DFT results

LaYP2 in P4/mmm; MS2; D(E) averaged from about 0.4 eV below to about 0.4 eV above EF 0.119 states/eV per atom